Simulation summary

1. Hf2NbTi2C5(010) surface (#44), film thickness 4.5 Å: MACE-MPA-0 (machine-learned potential) surface energy σ 1.99 J/m²
2. La3Sn(111) surface (#221), film thickness 5.8 Å: LDA (VWN) (remark: doubtful: it includes the strain energy of another functional's geometry) surface energy σ 0.88 J/m²
3. GeSi2C2Sn (#156), N on the C site (N_{C}) (next to 4 Si), 1 out of 8: PBEsol mean density of states in a window of roughly ±0.4 eV centred on E_F 0.126 states/eV per atom
4. Li2AgAl (#216), Zn on the Al site (Zn_{Al}), 1 out of 8: PBEsol unit cell dimension a 6.222 angstrom, average of the 8 shortest interatomic distances from the doping site 2.681 angstrom, change in average atomic volume -0.147 %
5. GaAlO3 (R-3), (11-20) surface, 7.4 Å film: PBE0@PBE electron affinity χ 4.10 eV
6. ZrSn3Se8 (#164): r2SCAN+rVV10 calculated largest energy gap near the Fermi level 0.201 eV, calculated occupied-unoccupied gap 0.201 eV
7. TiCrO4 (Cmmm), (100) surface, 9.6 Å film: PBEsol mean density of states in a window of roughly ±0.2 eV centred on E_F 0.386 states/eV per atom, spin polarisation near the Fermi level 100 %, maximum site-projected spin moment 1.716 Bohr magnetons
8. ZrO2 (#68), N on the O site (N_{O}), doped with 25% nitrogen and biaxially strained by -3.6% in the (110) plane: PBE0 calculated largest energy gap near the Fermi level 3.532 eV, calculated occupied-unoccupied gap 0.000 eV; vs lab value: undoped ZrO2 (phase not stated): band gap 5.8 eV (indirect)
9. ZrTiSi2(010) surface (#26), film thickness 10.3 Å: PBEsol surface energy σ 2.53 J/m²
10. NaMnP (#129): LDA net magnetization 0.44 Bohr magnetons per atom
11. HfTiC2 (#123), W on the Ti site (W_{Ti}), 1 out of 8: rev-vdW-DF2 mean density of states in a window of roughly ±0.4 eV centred on E_F 0.199 states/eV per atom
12. Bi3SbS2TeSe3 (#8), sheet, 1-layer: r2SCAN+D3(BJ) energy of cleavage 0.32 J/m²
13. Y2ScAlO6 (P-6m2), (11-20) surface, 7.0 Å film: WC (remark: doubtful: it includes the strain energy of another functional's geometry) surface energy σ 1.23 J/m²
14. PdNi (R-3m), (11-20) surface, 5.3 Å film: PBE net magnetization 0.57 Bohr magnetons per atom
15. Zr4Co4BiSb3 (#215): PBEsol hole effective mass m_h* harmonically averaged over directions 1.336 mₑ, highest phonon frequency at q = 0 for the cell used in the calculation 260.8 cm^-1, mixing energy relative to ZrCoBi and ZrCoSb in the F-43m structure 2.316 meV atom⁻¹
16. FeB-type TiSi(100) surface (#62), film thickness 6.5 Å: PBE WF 2.92 eV